Simulation summary

r2SCAN+rVV10//rev-vdW-DF2 gives the dissociation of adsorbed SiH<sub>3</sub>F into adsorbed SiH<sub>2</sub>F and H on Mo/Si-terminated tetragonal MoSi<sub>2</sub>(110) (remark: not checked against measurements) a reaction energy (each species adsorbed separately) of 0.08 eV.